Calculated properties

compound  symmetry  system  functional  remark  result  expt.
orthorhombic ordered Si0.5Ge0.5  Ama2  neutral v_{Si} (next to 1 Ge and 3 Si), 32 atoms/cell  r2SCAN meta-GGA  doubtful: a label or description may not fit the structure that was computed  mean outward shift of the defect site's first shell of neighbours -0.590 Å; largest shift of a host atom 2.285 Å  -
trigonal ordered In0.25Ga0.75Te  P3m1  Zn_{Ga} (site 1 of 3), substituted fraction x = 1/12  PBE+D3(BJ)  -  lattice constant a 4.145 Å; lattice constant c 16.45 Å; mean distance from the doped site to its 4 nearest neighbours 2.627 Å; change in volume per atom -1.227 %  -
stannite-type CFTSe  -  neutral C_{i}, 32 atoms/cell  HSE06 hybrid DFT  doubtful  net spin moment of the cell 0.662 μB  -
monoclinic ordered Sn0.25Ge0.75Te0.25Se0.75  Pm  -  rVV10  -  lattice constant a 4.578 Å; lattice constant b 4.096 Å; lattice constant c 11.58 Å; density 5.361 g/cm³; mean distance to the nearest neighbour 2.666 Å; mean distance from Ge to its 3 nearest neighbours 2.706 Å  -
monoclinic ordered Sn0.5Ge0.5Te  Cm  -  CHGNet 0.3.0 (machine-learned potential)  -  volume 30.4 Å³/atom  -
c-boron arsenide  -  -  DFT (PBE)  -  bulk modulus 132 GPa  bulk modulus = 142 GPa (cubic, single crystal)
tetragonal Ti2AgCu(110)  P4mm  8.9-Å-thick slab  DFT (PBEsol)  -  mean distance to the nearest neighbour 2.594 Å; distance between the film's outermost nuclei 6.720 Å; shortest distance between two atoms 2.482 Å  -
tetragonal ordered Na0.5K0.5H  P4/mmm  -  DFT (PBEsol)  -  volume 18.0 Å³/atom  -
monoclinic Hf2Ti4C3N3  C2  neutral v_{Ti} (site 1 of 2), 36 atoms/cell  DFT (PBE)  -  density of states within about 0.4 eV of the Fermi level 0.235 states/eV per atom  -
monoclinic ordered Ge0.25Si0.75  P2/m  Al_{Si} (next to 1 Ge and 3 Si), substituted fraction x = 1/24  r2SCAN meta-GGA  -  substitution energy 0.77 eV  -
SbPbAsO6  P312  (11-20) surface, 5.2 Å film  r2SCAN meta-GGA  -  ionization energy 6.91 eV  -
orthorhombic Al2GaP2As(010)  Imm2  5.9-Å-thick slab  DFT (PBE)  -  surface energy 0.82 J/m2  -